Simulation summary

compound & case & method & remark & bond dissociation energy at 0 K [eV] \\
\hline
gas-phase dissociation SiCl2(py) → SiCl(py) + Cl & py: pyridine & B2GP-PLYP-D3(BJ)//ωB97X-D3(BJ) & not checked against measurements & 4.19 \\
the gas-phase dissociation SeH(vinyl) → Se(vinyl) + H & - & PBE0-D3(BJ)//ωB97X-D3(BJ) & not checked against measurements & 3.00 \\
the gas-phase dissociation Fe(C2H4)(CO)4 → Fe(CO)4 + C2H4 & - & PBE0-D3(BJ)//ωB97X-D3(BJ) & not checked against measurements; the double hybrid and the other functionals disagree; a ground state's spin is unsure & 1.15 \\
unimolecular decomposition of BOBr(g) to BO(g) and Br(g) & - & B2GP-PLYP-D3(BJ)//ωB97X-D3(BJ) & not checked against measurements & 4.34 \\
gas-phase dissociation MoCpMe(CO)3 → MoMe(CO)3 + Cp & - & PBE0-D3(BJ)//ωB97X-D3(BJ) & not checked against measurements & 4.02 \\
the gas-phase dissociation MnCl(CO)2 → Mn(CO)2 + Cl & - & B2GP-PLYP-D3(BJ)//ωB97X-D3(BJ) & not checked against measurements; spin-contaminated & 3.86 \\
unimolecular decomposition of GaH3(g) to GaH2(g) and H(g) & - & B2GP-PLYP-D3(BJ)//ωB97X-D3(BJ) & not checked against measurements & 3.36 \\
gas-phase dissociation ScCl2(NHMe) → ScCl(NHMe) + Cl & - & ωB97M-V//ωB97X-D3(BJ) & not checked against measurements & 5.38 \\
reaction Hf(SH)4(g) → Hf(SH)3(g) + SH(g) & - & r2SCAN-D4//ωB97X-D3(BJ) & not checked against measurements & 4.08 \\
gas-phase dissociation SiF3(NEtMe) → SiF2(NEtMe) + F & - & r2SCAN-D4//ωB97X-D3(BJ) & not checked against measurements & 6.80 \\
unimolecular decomposition of Ge2H6(g) to GeH2(GeH3)(g) and H(g) & - & ωB97M-V//ωB97X-D3(BJ) & not checked against measurements & 3.46 \\
unimolecular decomposition of CoClBr2(g) to CoBr2(g) and Cl(g) & - & ωB97M-V//ωB97X-D3(BJ) & not checked against measurements & 1.65 \\
gas-phase dissociation ZnPh → Zn + Ph & - & PBE0-D3(BJ)//ωB97X-D3(BJ) & not checked against measurements & 1.06 \\
the gas-phase dissociation RuCl2(OH) → RuCl(OH) + Cl & - & B2GP-PLYP-D3(BJ)//ωB97X-D3(BJ) & not checked against measurements; a ground state's spin is unsure & 2.61 \\
unimolecular decomposition of SiHCl2Br(g) to SiCl2Br(g) and H(g) & - & PBE0-D3(BJ)//ωB97X-D3(BJ) & not checked against measurements & 3.63 \\
gas-phase dissociation ZrCl2(OMe) → ZrCl2 + OCH3 & - & r2SCAN-D4//ωB97X-D3(BJ) & not checked against measurements & 5.09 \\
the gas-phase dissociation HfMeCl2 → HfCl2 + CH3 & - & PBE0-D3(BJ)//ωB97X-D3(BJ) & not checked against measurements & 3.19 \\
the gas-phase dissociation InMe2(OSiH3) → InMe(OSiH3) + CH3 & - & r2SCAN-D4//ωB97X-D3(BJ) & not checked against measurements & 2.35 \\
the gas-phase dissociation BrCl → Br + Cl & - & PBE0-D3(BJ)//ωB97X-D3(BJ) & not checked against measurements & 2.24 \\
gas-phase dissociation RhCp → Rh + Cp & - & PBE0-D3(BJ)//ωB97X-D3(BJ) & not checked against measurements; a ground state's spin is unsure; an atom's spin-orbit lowering may be too small & 3.08 \\
gas-phase dissociation AlH3(py) → AlH2(py) + H & py: pyridine & ωB97M-V//ωB97X-D3(BJ) & not checked against measurements & 3.38 \\
unimolecular decomposition of SO(OH)(g) to S(OH)(g) and O(g) & - & CCSD(T)//ωB97X-D3(BJ) & not checked against measurements & 4.87 \\
gas-phase dissociation NbCl4(NHMe) → NbCl3(NHMe) + Cl & - & B2GP-PLYP-D3(BJ)//ωB97X-D3(BJ) & not checked against measurements & 3.15 \\
gas-phase dissociation WF5(OtBu) → WF4(OtBu) + F & - & PBE0-D3(BJ)//ωB97X-D3(BJ) & not checked against measurements & 5.01 \\
gas-phase dissociation Si(OEt) → Si + OEt & - & CCSD(T)//ωB97X-D3(BJ) & not checked against measurements; a structure keeps a stray imaginary mode & 4.55 \\
reaction TiCl4(OH2)(g) → TiCl4(g) + H2O(g) & - & PBE0-D3(BJ)//ωB97X-D3(BJ) & not checked against measurements & 0.30 \\
unimolecular decomposition of TiO(OH)2(g) to Ti(OH)2(g) and O(g) & - & r2SCAN-D4//ωB97X-D3(BJ) & not checked against measurements & 7.08 \\
the gas-phase dissociation BCl2(OSiH3) → BCl(OSiH3) + Cl & - & PBE0-D3(BJ)//ωB97X-D3(BJ) & not checked against measurements & 5.06 \\
gas-phase dissociation Hf(NMe2)(OEt) → Hf(NMe2) + OEt & - & B2GP-PLYP-D3(BJ)//ωB97X-D3(BJ) & not checked against measurements; a structure keeps a stray imaginary mode & 5.27 \\
gas-phase dissociation SiHEt3 → SiHEt2 + C2H5 & - & PBE0-D3(BJ)//ωB97X-D3(BJ) & not checked against measurements & 3.53 \\
the gas-phase dissociation B(SiH3) → B + SiH3 & - & PBE0-D3(BJ)//ωB97X-D3(BJ) & not checked against measurements; a structure keeps a stray imaginary mode & 2.47 \\
separation of gas-phase Fe(C6H6) into neutral Fe and C6H6 fragments & - & PBE0-D3(BJ)//ωB97X-D3(BJ) & not checked against measurements & 0.47 \\